First-principles data

Crystal; Space group; Case; Method; Migration energy for three-dimensional diffusion [eV]
CdLiNaBr₄; Imma, No. 74; lithium diffusion via vacancies, ion charge: 1, path: the easiest that leads in all three directions; r²SCAN+rVV10 on a learned potential's paths; 0.43